According to r²SCAN, In4Ga4Sn (I4/mmm) has a shortest Ga–Ga bond length of 2.74 Å, an In–Ga nearest-neighbor distance of 2.97 Å and a Ga–Sn nearest-neighbor distance of 3.15 Å.
According to r²SCAN, orthorhombic HfZrGa2 (Amm2) has a shortest Ga–Ga bond length of 2.51 Å, a Hf–Ga nearest-neighbor distance of 2.79 Å and a Zr–Ga nearest-neighbor distance of 2.79 Å.
According to r²SCAN, trigonal Ba3Au2 (P-3m1) has a Ba–Au nearest-neighbor distance of 3.39 Å.
At the r²SCAN level, tetragonal Sr2AuAl7 (P-4m2) shows a shortest Al–Al bond length of 2.63 Å, an Au–Al nearest-neighbor distance of 2.63 Å and a Sr–Al nearest-neighbor distance of 3.36 Å.
At the r²SCAN+rVV10 level, Hg2CrF2 (P4/mbm) shows a Cr–F nearest-neighbor distance of 1.96 Å and a shortest Hg–Hg bond length of 2.85 Å.
At the r²SCAN+U level, orthorhombic CuGaF5 (Immm) shows a Cu–F nearest-neighbor distance of 1.84 Å and a Ga–F nearest-neighbor distance of 1.85 Å.
According to r²SCAN+rVV10, monoclinic CsReCl6 (C2/c) has a Re–Cl nearest-neighbor distance of 2.32 Å and a Cs–Cl nearest-neighbor distance of 3.51 Å.
According to r²SCAN, orthorhombic CaIn6Sn5 (Immm) has a shortest Sn–Sn bond length of 3.19 Å, a shortest In–In bond length of 3.25 Å, an In–Sn nearest-neighbor distance of 3.27 Å and a Ca–In nearest-neighbor distance of 3.42 Å.